[GGA-PBEsol] TiSi (space group Pnma), antisite disorder, long-range order parameter 0.90, where 1 is ordered and 0 random, begun with parallel moments (remark: relaxed without spin): shortest distance from Si to the nearest Si = 2.27 Å, shortest distance from Si to the nearest Ti = 2.40 Å, shortest distance from Ti to the nearest Ti = 2.42 Å
[RPBE//r2SCAN+rVV10] SiO2(101) surface (α-cristobalite) bearing 4.9 OH/nm² as single silanols, reaction O-Co(iPr-amd)* + H2O + H2O → O-Co(OH)* + HiPr-amd + H2O (co-reactant's ligand exchange; following O-H* + Co(iPr-amd)2 → O-Co(iPr-amd)* + HiPr-amd; the grafted Co is bonded to one O and one OH of the surface; iPr-amd = N,N'-diisopropylacetamidinato), lateral cell area of 1.63 nm² (remark: not checked against measurements; the reference surface isn't in its lowest form; the reference surface relaxed to a lower form): co-adsorption energy of both molecules before reaction (negative if bound) = -0.52 eV, reaction energy (from the separated reactants to the separated products) = -0.09 eV, reaction energy (from the separated reactants to the adsorbed products, before desorption) = -0.63 eV, desorption energy of both gaseous products = 0.54 eV
[r2SCAN+rVV10//rev-vdW-DF2] CH3CH2OH* → CH2CH2OH* + H* step on rhodium(111) carrying 2.5 preadsorbed N,N'-dimethylacetamidinate (Me-amd) ligands per nm², 1.57 nm² cell, Me-amd: N,N'-dimethylacetamidinate (remark: the same calculation in rev-vdW-DF2 missed its lab check on clean surfaces' barriers; any barrier to entering the layer is left out; the slab's lower magnetic state isn't used): energy of the transition state relative to the gas-phase reactant = -0.14 eV
[ωB97M-V without VV10//ωB97X-D3(BJ)] gaseous Mg(OH)(dmap), name: (1-dimethylamino-2-propoxo)(hydroxo)magnesium: dipole moment = 3.55 D